Task: estimate the MACE-MPA-0+D3(BJ) (machine-learned potential) result for Ga3AsSb2 (I-4m2).
Answer: wavenumber of the lowest-lying optical phonon at the Brillouin zone centre (negative if imaginary) 53.76 cm⁻¹

Q: What does optB86b-vdW give for Fe3Co2Pd (P-3m1) (remark: doubtful: it includes the strain energy of another functional's geometry)?
A: The formation energy from the elements is 0.07 eV per atom.